CaMg2Ag (space group Cmcm) by r2SCAN meta-GGA => occupation n_4d per Ag atom 9.9, mean energy of the filled silver 4d states measured from the Fermi level -5.34 eV
Sr3IrC4 (space group C2/m) by r2SCAN meta-GGA => occupation n_5d per Ir atom 8.3, mean energy of the filled iridium 5d states measured from the Fermi level -2.61 eV, occupation n_2p per C atom 3.4, mean energy of the filled carbon 2p states measured from the Fermi level -4.98 eV
Sc3Cu4Ga2 (space group C2/m) by r2SCAN meta-GGA => occupation n_3d per Sc atom 1.9, mean energy of the filled scandium 3d states measured from the Fermi level -1.99 eV, occupation n_3d per Cu atom 9.7, mean energy of the filled copper 3d states measured from the Fermi level -3.29 eV, occupation n_4s per Ga atom 1.3, mean energy of the filled gallium 4s states measured from the Fermi level -6.64 eV
La2Zr2O5Te2 (space group I4/mmm) by r2SCAN+rVV10 => occupation n_2p per O atom 4.9, centroid of the occupied O 2p PDOS (E_VBM = 0) -4.79 eV, occupation n_5s per Te atom 1.7, centroid of the occupied Te 5s PDOS (E_VBM = 0) -10.19 eV, occupation n_5p per Te atom 4.4, centroid of the occupied Te 5p PDOS (E_VBM = 0) -1.73 eV
Y2MnFeGe2C (space group Cm) by r2SCAN meta-GGA => occupation n_4d per Y atom 2.1, occupation n_3d per Mn atom 5.7, mean energy of the filled manganese 3d states measured from the Fermi level -2.78 eV, occupation n_3d per Fe atom 6.7, mean energy of the filled iron 3d states measured from the Fermi level -2.59 eV, occupation n_4s per Ge atom 1.4
ordered Ba1.5Sr0.5LaTe3 (space group C2/m) by r2SCAN+rVV10 => occupation n_5p per Ba atom 6.0, mean energy of the filled barium 5p states measured from the Fermi level -14.67 eV, occupation n_5d per La atom 2.1, occupation n_4f per La atom 0.2, mean energy of the filled lanthanum 4f states measured from the Fermi level -2.66 eV, occupation n_5s per Te atom 1.8
YNiGa (space group P-62m) by r2SCAN meta-GGA => occupation n_4p per Ga atom 2.4, mean energy of the filled gallium 4p states measured from the Fermi level -2.59 eV
CeGaSe2 (space group P2_1/m) by r2SCAN meta-GGA => occupation n_5d per Ce atom 1.9, occupation n_4f per Ce atom 1.2, centroid of the occupied Ce 4f PDOS (E_VBM = 0) -0.25 eV, occupation n_4s per Ga atom 1.5, centroid of the occupied Ga 4s PDOS (E_VBM = 0) -4.94 eV, occupation n_4p per Ga atom 1.4